Simulation summary

crystal; space group; method; remark; ΔH_mix relative to Mg₄ZnS₂Se₃ (Imm2) and Mg₄ZnS₂Te₃ (Imm2) [meV per atom]
Mg₄ZnS₂TeSe₂; Cm; optB88-vdW; doubtful: it includes the strain energy of another functional's geometry; 13.69